Simulation summary

Al1 As8 Ga7 (F-43m, no. 216), Nb substitutional on Al (NbAl), an ordered alloy by DFT-r2SCAN => Bader charge of the Nb atom (defect charge +2) 1.45 e, Bader charge of the Nb atom (defect charge +1) 1.36 e, Bader charge of the Nb atom (defect charge 0) 1.23 e